Calculated properties

At the DFT (r2SCAN) level, a Zn atom (bonded to 4 O; 3.60 Å from the defect) at an O vacancy holding one H (charge -1; as H on metal; the missing O was bonded to 2 Ga and 1 Zn; nearest metals Ga at 1.8 Å, Zn at 2.0 Å, Ga at 2.8 Å, Zn at 3.1 Å and Zn at 3.6 Å) in reduced-density amorphous InGaZnO4 (ρ = 5.24 g cm⁻³) (remark: such values missed their lab check; a learned potential made the glass; it may ionize in a larger cell; metals trap two of the electrons, and in HSE06 such forms are almost never as stable as charge +1) shows a ⁶⁷Zn C_Q of 19.8 MHz and a quadrupole asymmetry parameter η of 0.39.